formula; space group; case; theory; remark; result
tetragonal Al3 Mn4 Ta1 (110) surface; P4/mmm, #123; t_film = 4.2 Å; HSE06; doubtful: it includes the strain energy of another functional's geometry; surface energy 1.51 J/m2
matlockite-type PbFI; -; 2D slab, 2 layers thick; rev-vdW-DF2; -; electron affinity 4.53 eV